First-principles data

At the r2SCAN+rVV10 level, the reaction Ti-O + NH3 → Ti-NH2 + H-O of one molecule with one Ti-O bond in a-TiO₂ (initial state with the molecule next to one 1.78 Å bond chosen for a low-lying TS, where the attacked Ti has 5 O neighbors and the leaving O has 2 Ti, at 131° to that bond) (remark: a learned potential made the glass) shows a Bader charge on the attacked Ti atom of 2.31 e, an AIM charge on the departing oxygen atom of -1.05 e, a Bader charge of the nitrogen from the molecule of -1.30 e and an AIM charge on the hydrogen atom being transferred of 0.46 e.